{"compound": "Ba2Pt5Pd5", "space_group": "Cmmm", "system": "-0.75% biaxial strain parallel to (001)", "method": "DFT (PBEsol)", "unit cell dimension a [Å]": 5.382, "unit cell dimension b [Å]": 9.384, "c-axis lattice parameter [Å]": 8.799, "calculated density [g/cm^3]": 13.32, "average nearest-neighbor distance [Å]": 2.764, "smallest first-neighbour distance of palladium [Å]": 2.691}
{"compound": "BaAl4", "space_group": "I4/mmm", "observed": "a = 4.54, c = 11.16 Å (body-centred tetragonal), density = 3.54 g/cm³ (X-ray density)", "method": "r2SCAN meta-GGA", "unit cell dimension a [Å]": 4.567, "c-axis lattice parameter [Å]": 11.31, "calculated density [g/cm^3]": 3.455, "average nearest-neighbor distance [Å]": 2.868, "smallest first-neighbour distance of barium [Å]": 3.500, "longest Ba–X distance (X = first-shell neighbor) [Å]": 3.634}
{"compound": "In4TeSeS2", "space_group": "P3m1", "method": "PBE+D3(BJ)", "unit cell dimension a [Å]": 4.032, "c-axis lattice parameter [Å]": 16.50, "calculated density [g/cm^3]": 5.219, "average nearest-neighbor distance [Å]": 2.649}
{"compound": "SnGeSi2O8", "space_group": "Immm", "method": "DFT (PBEsol)", "unit cell dimension a [Å]": 5.751, "unit cell dimension b [Å]": 6.153, "c-axis lattice parameter [Å]": 6.313, "calculated density [g/cm^3]": 5.583, "average nearest-neighbor distance [Å]": 1.826}